Simulation summary

Within DFT (r2SCAN), trigonal V₄CN₃ in P3m1 (-2.25% uniaxial strain along [11-20]) is found to have a computed VBM–CBM gap of 0.00 eV.